Computed values

Compound & Symmetry & Case & Functional & Remark & Result \\
\hline
polar orthorhombic (Pca21) ZrO2 with N on 1.56% of the anion sites and F on 1.56% of the anion sites & - & zero stress, Zr$_{32}$O$_{62}$NF supercell, single domain, axis 1 ∥ long axis, axis 3 ∥ P (fluorite reference) & r²SCAN+rVV10 & not checked against measurements & e33 piezoelectric coefficient -1.50 C/m²; e31 piezoelectric coefficient -1.60 C/m²; e32 piezoelectric coefficient -1.82 C/m²; e15 piezoelectric coefficient -0.26 C/m²; e24 piezoelectric coefficient 0.70 C/m² \\
WSi$_{2}$ & No. 139 & freestanding nanowire (growth direction [100], diameter 0.46 nm), 4 atoms/cell, cell formula W$_{2}$Si$_{2}$ & PBEsol + non-self-consistent spin-orbit coupling on rescaled r²SCAN geometries & the relaxation wasn't fully converged; functionals differ widely on its moments; run without spin, though it may be magnetic & Fermi-level DOS per atom 0.724 states/(eV atom) \\
F-covered monoclinic ZrO$_{2}$(-111), 18.0 F atoms/nm² & - & reaction Zr(C2H5)3* + F* + Zn(C2H5)2(g) → Zr(C2H5)4* + ZnF(C2H5)(g) at a top Zr atom (originally bonded to already come out onto the surface, 6.4 Å from its site, and has 6 F), 1.33 nm² cell of a rebuilt version of the surface & RPBE//r²SCAN+rVV10 & not checked against measurements; includes a rearrangement of the surface; the surface has many rebuilt forms, and lower ones may exist; the surface is metastable, as it has a lower form & ΔE$_{rxn}$ for the ligand-uptake step 1.71 eV \\
O-site-doped ZnO (P63mc, [F]/([F]+[O]) = 2.78%, N_F = 1.2×10²¹ cm⁻³) & - & neutral dopants on a regular lattice, r2SCAN cell of the dopant-free crystal & r²SCAN & not checked against measurements & change in the Fermi level's height above the CBM on including SOC (rigid bands of the undoped host filled with as many electrons) 0.001 eV \\
4H-SiC & No. 186 & nickel interstitial (Ni$_{\mathrm{i}}$), 4H polytype, charge +1, spin 1/2, about Cs symmetry, nucleus: C with 4 Si at 1.85 to 2.00 Å and 1 Ni at 1.95 Å, 1.95 Å from the atom with the most spin, mean of 2 alike & PBEsol on HSE06 geometries & - & ¹³C isotropic hyperfine parameter a$_{iso}$ 2.01 MHz; ¹³C anisotropic hyperfine parameter b (A∥ = a + 2b) 6.48 MHz; integrated spin magnetization in the atom's Voronoi volume 0.056 electrons \\
gas-phase dissociative ionization e⁻ + Rh(CO)(PMe3) → Rh(CO)⁺ + PMe3 + 2 e⁻ & - & - & ωB97M-V//ωB97X-D3(BJ) & not checked against measurements & thermodynamic threshold energy at 0 K 9.39 eV \\
non-crystalline HfO$_{2}$ with 6.7 surface OH groups per square nanometer & - & reaction HfCl4 → HfCl3* + Cl* at a full inhibitor layer of trimethoxy(propyl)silane (bound by Si(nPr)(OMe)3 + H* → SiC5H13O2* + CH4O; 2.5 per nm²), 1.19 nm² slab cell, gas phase at 10 Pa & transition-state theory on optB88-vdW//r²SCAN+rVV10 & not checked against measurements; from a constrained structure, not a true saddle; one patch of a glass that a learned potential made; the top may be a constrained point on the way into the layer; with estimated vibrations & Arrhenius activation energy E$_{a}$ with the adsorbed state as initial state, T = 250 °C 0.71 eV; log k (base 10, k in s⁻¹) for the surface reaction from the adsorbed state at 250 °C 6.6; base-10 logarithm of the per-site forward rate in s⁻¹ at 250 °C, assuming no reverse reaction 3.5 \\
non-crystalline InGaZnO$_{4}$ formed by cooling at 270 kelvin per picosecond & - & O atom (of a hydroxyl; neighbours Ga at 1.89 Å (which has 4 O), Zn at 2.00 Å (4 O), In at 2.48 Å (6 O); H at 1.017 Å; 1.02 Å from the defect) at interstitial H (charge +1; as a hydroxyl; nearest metals Zn at 2.4 Å, In at 2.6 Å, Ga at 2.6 Å, In at 2.8 Å and In at 2.9 Å), broadening width 1 eV, energies corrected to reproduce the experimental peak in ZnO & r²SCAN with a full core hole & not checked against measurements; a learned potential made the glass & σ$_{peak}$ (O K-edge absorption, 1st of 2 peaks) 1.12 Mb; oxygen K-edge photoabsorption cross section at peak 2 of 2 1.38 Mb \\